Computed values

[HSE06//r²SCAN+rVV10] GaN(10-10), with one F on each top Ga and one H on each top N, after adsorbing 8.1 HF per nm², removal of one surface atom as GaF3(g), 0.99 nm² cell (remark: not checked against measurements; a rebuilt layer, which a real surface needn't reach; an upper bound): removal energy (at the easiest site found, with any ligands taken from the surface) = 2.02 eV
[r²SCAN + transition-state theory] an O vacancy in amorphous Sn-Zn oxide (Sn:Zn = 1:1), mean over sites (remark: a learned potential made the glass; not checked against measurements): log10 of the lowest-barrier hop's rate per second (charge +2, the vacancy moves, at 100 °C) = 6.1, log10 of the lowest-barrier hop's rate per second (charge +2, the vacancy moves, at 250 °C) = 8.1, log10 of the lowest-barrier hop's rate per second (charge +2, the vacancy moves, at 400 °C) = 9.2
[transition-state theory on r²SCAN+rVV10] otherwise clean Si0.5Ge0.5(001)-(2×1) coherently strained to Si (−2.0% strain), reaction GaCH3* → Ga* + CH3* (decomposition of an adsorbed fragment; the group's CH3 moves to a surface Ge atom that is bonded to its site) bridging neighbouring atoms of two dimers in one row (Si and Si), 2.36 nm² cell (remark: this method missed its lab check on barriers; one random arrangement of the alloy; the reference surface relaxed to a lower form): log10 of the rate constant of crossing the barrier in s⁻¹ (400 °C) = 4.9, log10 of the rate constant of crossing the barrier in s⁻¹ (600 °C) = 6.7, log10 of the rate constant of crossing the barrier in s⁻¹ (800 °C) = 7.9, log10 of the rate constant of crossing the barrier in s⁻¹ (1000 °C) = 8.7
[DFT (r2SCAN)] amorphous In-Ga-O with In:Ga = 3:1, metal with the most spin at an O vacancy (charge +1) (remark: not checked against measurements; a learned potential made the glass; this method's Ga and In couplings were 30 to 70% too small in two measured radicals; the isotropic part lacks core polarization; such forms are almost never the stable ones; some sites may ionize in a larger cell): isotropic ⁶⁹Ga hyperfine coupling (mean over 10 sites where that is Ga) = 1576 MHz, isotropic ⁶⁹Ga hyperfine coupling (lowest of 10 sites where that is Ga) = 991 MHz, isotropic ⁶⁹Ga hyperfine coupling (highest of 10 sites where that is Ga) = 2249 MHz, scatter (1σ) of the isotropic ⁶⁹Ga hyperfine coupling (over 10 sites where that is Ga) = 423 MHz
[HSE06//r²SCAN+rVV10] isolated Re adatom on F-covered Si(111) (F bound 1:1 to the top-layer Si atoms) (remark: the same calculation in r2SCAN+rVV10 missed its lab check on barriers; the adatom is metastable, as it's lower once it enters or rearranges the surface; it may sink or react before it hops; an idealized termination): hopping diffusion barrier in the easiest direction = 1.964 eV
[r²SCAN+rVV10//rev-vdW-DF2] the reaction C2H5* → CH3* + CH2* on Mo/Si-terminated tetragonal MoSi2(110) (remark: the same calculation in rev-vdW-DF2 missed its lab check): activation barrier from the adsorbed reactant = 1.55 eV
[RPBE on rescaled rev-vdW-DF2 geometries] outward diffusion of Si at the Al/Ni-terminated NiAl(110) surface, 1.4 Si atoms/nm², from its most stable site 2.15 to 4.3 Å deep to that on the surface (remark: not checked against measurements; metastable, as a structure with a displaced host atom lies over 1 eV lower; not the effective barrier, as the route passes a lower minimum that would trap the atom): energy of the saddle point relative to the starting site (without zero-point energy) = 0.06 eV
[RPBE//rev-vdW-DF2] O2(ads) on Ru(10-15) with an initial acetylacetonate coverage of 1.8 per nm², 1.69 nm² cell, acac: acetylacetonate (remark: the same calculation in rev-vdW-DF2 missed its lab check on clean surfaces; an adsorbed state may be short-lived; only a state on top of the layer, and a chemisorbed one may have been missed; it may split as it lands): adsorption energy (negative if bound) = -0.06 eV
[LAK on r²SCAN geometries] amorphous In-Ga-Zn oxide (In:Ga:Zn = 1:3:6), O atom (neighbours Zn at 1.90 Å (which has 3 O), Zn at 1.95 Å (4 O), Zn at 1.98 Å (4 O), Zn at 2.04 Å (4 O); 2.84 Å from the defect) at interstitial H (charge -1; as H on metal; nearest metals Zn at 1.6 Å, Zn at 1.7 Å, Zn at 2.8 Å, Zn at 2.8 Å and Ga at 2.9 Å) (remark: such values missed their lab check; a learned potential made the glass; usually not the lowest form at this charge; includes a lasting rearrangement of the glass; the sign means little, as η is near 1): quadrupole coupling C_Q of ¹⁷O = -1.18 MHz, field-gradient asymmetry η = 0.94
[binary-encounter-Bethe (BEB) theory on G0W0 levels//ωB97X-D3(BJ)] gaseous ScCl2(SH), name: dichloro(sulfanyl)scandium (remark: not checked against measurements): electron-impact ionization rate coefficient (Maxwellian electrons, kT = 2 eV) = 3.6e-16 m³/s, electron-impact ionization rate coefficient (Maxwellian electrons, kT = 3 eV) = 3.3e-15 m³/s, electron-impact ionization rate coefficient (Maxwellian electrons, kT = 5 eV) = 2.2e-14 m³/s, electron-impact ionization rate coefficient (Maxwellian electrons, kT = 10 eV) = 1.1e-13 m³/s
[rev-vdW-DF2 on r²SCAN+rVV10 geometries] a-SiO2 with OH:Si = 1:6 (Si36O75H6 cell), reaction Si-O + H2S → Si-SH + H-O of one molecule with one Si-O bond, mean over 3 typical bonds (remark: the same calculation in r2SCAN+rVV10 missed its lab check on reaction energies; the glass is a bond-switching model; at some sites the attacked bond doesn't fully break): reaction energy (from the free gas and the empty glass, negative if favourable) = 1.44 eV
[HSE06 on r²SCAN geometries] amorphous In-Ga-O with In:Ga = 1:2, O atom (bonded to 2 In and 2 Ga; 3.99 Å from the defect) at interstitial H (charge -1; as a hydroxyl; nearest metals Ga at 2.3 Å, Ga at 2.5 Å, Ga at 2.5 Å, Ga at 2.6 Å and In at 3.0 Å) (remark: such values missed their lab check; a learned potential made the glass; metals trap two of the electrons, and in HSE06 such forms are almost never as stable as charge +1; includes a lasting rearrangement of the glass; the sign means little, as η is near 1): quadrupole coupling C_Q of ¹⁷O = 1.35 MHz
[DD-RSH-CAM] MgZnO2 [Pmc21], K on Zn's site, an ordered alloy (remark: this method missed its lab check on levels): zero phonon line (electron capture at charge 0) = 3.20 eV, relaxation energy (electron capture at charge 0) = 1.27 eV, mean phonon energy (electron capture at charge 0) = 52 meV, lower bound on the Huang Rhys factor (electron capture at charge 0) = 24.5, classical barrier to nonradiative capture (electron capture at charge 0) = 0.73 eV, emission peak if radiative (electron capture at charge 0) = 1.93 eV
[r²SCAN ΔSCF on r²SCAN+rVV10 geometries] hydroxyl-covered β-Ga2O3(010) slab with 5.8 terminal and 5.8 bridging OH per nm² of surface, C atom (bonded to 3 H and O) of intact adsorbed MeOH, coverage 0.73 per nm² (remark: its lab check passed, but had no case like this): core-level C 1s binding energy (from the vacuum level of the adsorbate-free surface, calibrated to one measured line) = 291.93 eV
[DFT (r2SCAN)] amorphous indium gallium zinc oxide with an atomic ratio of In:Ga:Zn = 4:1:1, O atom (bonded to 1 In, 1 Ga and 1 Zn; 3.04 Å from the defect) at an O vacancy (charge +2; the missing O was bonded to 2 In and 1 Ga; nearest metals In at 2.3 Å, Ga at 2.6 Å, In at 2.8 Å, Zn at 3.0 Å and In at 3.8 Å) (remark: not checked against measurements; a learned potential made the glass; without the cell's charged background, about 0.2 eV higher per unit of positive charge; with the core hole its sign may differ): initial-state O 1s binding-energy shift (relative to its element's mean in the defect-free film) = 0.32 eV, initial-state O 1s binding-energy shift (relative to the same atom without the defect) = 0.53 eV
[HISS] interstitial H near the Al2SiO5/GaN(0001) interface, 1.8 Å into the GaN from interface 1, the Ga face, (0001), of GaN against Al2SiO5, bonded to 1 N at charge +1, bonded to 1 Ga at charge -1 (remark: one site in one model; a metastable level in HSE06; the H stays a proton, with its electrons on the stack's own atoms; its depth differs with its charge; the same calculation in HSE06 missed its lab check): transition level above valence band of GaN (0/-1) = 2.50 eV
[DFT (r2SCAN)] amorphous indium gallium zinc oxide with an atomic ratio of In:Ga:Zn = 3:1:1, O atom (bonded to 3 In and 1 Zn; 3.87 Å from the defect) at an O vacancy (charge 0; the missing O was bonded to 4 In; nearest metals In at 1.9 Å, In at 2.3 Å, In at 2.6 Å, In at 2.6 Å and In at 2.8 Å) (remark: not checked against measurements; a learned potential made the glass; it may ionize in a larger cell; with the core hole its sign may differ): initial-state O 1s binding-energy shift (relative to its element's mean in the defect-free film) = 0.22 eV, initial-state O 1s binding-energy shift (relative to the same atom without the defect) = 0.13 eV
[HSE06 on r²SCAN geometries] amorphous Ga-Zn oxide (Ga:Zn = 1:1), Ga atom (bonded to 4 O; 3.20 Å from the defect) at interstitial H (charge +1; as a hydroxyl; nearest metals Ga at 2.4 Å, Zn at 2.6 Å, Ga at 3.2 Å, Zn at 3.4 Å and Zn at 3.6 Å) (remark: such values missed their lab check; a learned potential made the glass; includes a lasting rearrangement of the glass; the sign means little, as η is near 1): quadrupole coupling C_Q of ⁷¹Ga = -9.5 MHz
[PBE0-D3(BJ)//ωB97X-D3(BJ)] gas-phase dissociative ionization e⁻ + Te(tBu)Cl → TeCl⁺ + tBu + 2 e⁻ (remark: not checked against measurements): thermochemical threshold energy at 0 K = 10.82 eV
[DFT (r2SCAN)] bixbyite In2O3 [Ia-3], Hf on In's site next to interstitial O, charge -1, C1 symmetry, local vibrational mode: the 4th highest of 5, mostly of atoms other than the defect's O (remark: may lie within the host's longitudinal optical band): share of the mode's kinetic energy (on an O 2.58 Å from the defect's O) = 0.18, share of the mode's kinetic energy (on an O 2.46 Å from the defect's O) = 0.14, share of the mode's kinetic energy (on the defect's O) = 0.08, share of the mode's kinetic energy (on a nearby O, the higher in share of 2 such) = 0.08, share of the mode's kinetic energy (on a nearby O, the lower in share of 2 such) = 0.07, share of the mode's kinetic energy (on an O 2.49 Å from the defect's O) = 0.06
[DFT (r2SCAN)] AlP (F-43m) with Be on 3.12% of the Al sites (7.6×10²⁰ cm⁻³), periodic array of neutral dopants, at the undoped r2SCAN lattice, no spin-orbit coupling (remark: the same calculation in HSE06 missed its lab check): optical effective mass (undoped host with as many holes in rigid bands) = 0.642 m_e, unscreened plasma energy (undoped host with as many holes in rigid bands) = 1.28 eV
[RPBE//rev-vdW-DF2] Si2Cl6* → SiCl2SiCl3* + Cl* step on ZrSi2(021) with Si termination and axes c < a < b (remark: DFT didn't follow the whole path): energy of the transition state relative to the gas-phase reactant = 1.20 eV
[optB88-vdW//rev-vdW-DF2] the reaction N2H4* → 2 NH2* on Rh(211) precovered with 5.6 Cl per nm², 1.07 nm² cell (remark: the same calculation in rev-vdW-DF2 missed its lab check on clean surfaces' barriers; any barrier to entering the layer is left out): energy of the transition state relative to the gas-phase reactant = -1.14 eV
[HSE06 on r²SCAN geometries] amorphous indium gallium zinc oxide with an atomic ratio of In:Ga:Zn = 5:1:3, O atom (bonded to 2 In and 1 Zn; 3.76 Å from the defect) at interstitial H (charge -1; as a hydroxyl; nearest metals In at 2.3 Å, Zn at 2.5 Å, In at 2.5 Å, In at 2.7 Å and Zn at 3.0 Å) (remark: such values missed their lab check; a learned potential made the glass; metals trap two of the electrons, and in HSE06 such forms are almost never as stable as charge +1; includes a lasting rearrangement of the glass): quadrupole coupling C_Q of ¹⁷O = 4.26 MHz